Calculated properties

Compound & Symmetry & Case & Method & Conduction-band effective mass [m₀] \\
\hline
ordered SnS$_{0.25}$Se$_{0.75}$ & Pm & - & rev-vdW-DF2 & 0.16 \\
ordered PbHf$_{0.5}$Zr$_{0.5}$O$_3$ & P4mm & 1:1 superlattice & r²SCAN & 0.33 \\
InGa2N3 & Imm2 & - & PBEsol+D3(BJ) & 0.07 \\
tungsten sulfoselenide & P$\bar{6}$m2 & 4:4 superlattice & optB88-vdW & 0.68 \\